HfPt2Au (space group I4/mmm), -0.5% biaxial strain in the (001) plane by r²SCAN → strain along the (001) plane normal 0.564 %
GaAl2PAs2 (space group #119), +3.6% isotropic strain within the (001) plane by PBEsol → strain along the (001) plane normal -3.747 %